| Formula | Space group | Theory | Remark | E_mix (ref. HgTl2F2 and HgTl2Cl2, both I4/mmm) [meV/atom] |
|---|---|---|---|---|
| Hg2Tl4ClF3 | C222, no. 21 | PET-MAD-S 1.6 (machine-learned potential) | doubtful: the cell and its end members may not have kept one structure | 35.42 |